Computed values

compound	space group	case	functional	result
Mg3 O6 Te1	R3, #146	fluorine atom occupying an oxygen lattice site (F(O)), at (0.05, 0.37, 0.28) on the 9b Wyckoff position	r2SCAN with HSE06 band edges	donor level (0/1+) above Ev 3.84 eV; donor ionization energy (0/1+) 1.20 eV; acceptor ionization energy (1-/0) 4.17 eV; acceptor level (1-/0) below Ec 0.87 eV
Ca0.754Mg0.246O	Fm-3m	random alloy	r2SCAN	energy of mixing 75.4 meV/atom; regular solution parameter Ω 0.813 eV per shared site; density 3.40 g/cm3; unit-cell volume increase over the Vegard value 1.5 %